First-principles data

We ran r²SCAN on the Σ51 (117)[1-10] symmetric tilt grain boundary in CsCl-type IrAl and found that its d_min(Al-Al) is 2.59 Å, its d_min(Al-Ir) is 2.43 Å and its d_min(Ir-Ir) is 2.71 Å.

When the Σ57 (871)[-111] symmetric tilt grain boundary in fcc Al is calculated with r²SCAN (remark: may depend on the cell's size), the d_min(Al-Al) is 2.59 Å.

We ran rev-vdW-DF2 on B20 PtAl and found that its nearest-neighbor Al-Al distance is 3.032 Å, its shortest Al-Pt interatomic distance is 2.616 Å and its nearest-neighbor Pt-Pt distance is 3.031 Å.

We ran rev-vdW-DF2 on Zr₃Al₂ [P4₂/mnm, tetragonal] and found that its nearest-neighbor Al-Al distance is 2.615 Å, its shortest Al-Zr interatomic distance is 2.780 Å and its nearest-neighbor Zr-Zr distance is 3.257 Å.

When the Σ11 (113)[1-10] symmetric tilt grain boundary in CsCl-type NiAl is calculated with r²SCAN, the d_min(Al-Al) is 2.63 Å, the d_min(Al-Ni) is 2.30 Å and the d_min(Ni-Ni) is 2.44 Å.

We ran r²SCAN on the Σ59 (553)[1-10] symmetric tilt grain boundary in CsCl-type RuAl and found that its d_min(Al-Al) is 2.51 Å, its d_min(Al-Ru) is 2.33 Å and its d_min(Ru-Ru) is 2.49 Å.

We ran rev-vdW-DF2 on TiAl₂ [I4₁/amd, tetragonal] and found that its nearest-neighbor Al-Al distance is 2.716 Å, its shortest Al-Ti interatomic distance is 2.732 Å and its nearest-neighbor Ti-Ti distance is 3.021 Å.

We ran rev-vdW-DF2 on D022 Al₃Ta [I4/mmm, tetragonal] and found that its nearest-neighbor Al-Al distance is 2.720 Å and its shortest Al-Ta interatomic distance is 2.720 Å.

When VAl₁₀ [Fd-3m, cubic] is calculated with rev-vdW-DF2, the nearest-neighbor Al-Al distance is 2.652 Å and the shortest Al-V interatomic distance is 2.561 Å.

When the Σ3 (111)[1-10] symmetric tilt grain boundary in L12 Al3Sc is calculated with r²SCAN, the d_min(Al-Al) is 2.74 Å, the d_min(Al-Sc) is 2.88 Å and the d_min(Sc-Sc) is 4.07 Å.

When C14 ZrAl₂ is calculated with rev-vdW-DF2, the nearest-neighbor Al-Al distance is 2.572 Å, the shortest Al-Zr interatomic distance is 3.097 Å and the nearest-neighbor Zr-Zr distance is 3.242 Å.

We ran r²SCAN on the Σ17 (223)[1-10] symmetric tilt grain boundary in CsCl-type RhAl and found that its d_min(Al-Al) is 2.41 Å, its d_min(Al-Rh) is 2.41 Å and its d_min(Rh-Rh) is 2.74 Å.

We ran rev-vdW-DF2 on sigma-Ta₂Al and found that its nearest-neighbor Al-Al distance is 2.682 Å, its shortest Al-Ta interatomic distance is 2.774 Å and its nearest-neighbor Ta-Ta distance is 2.577 Å.

When γ-brass Cu₉Al₄ is calculated with rev-vdW-DF2, the nearest-neighbor Al-Al distance is 2.997 Å, the shortest Al-Cu interatomic distance is 2.460 Å and the nearest-neighbor Cu-Cu distance is 2.465 Å.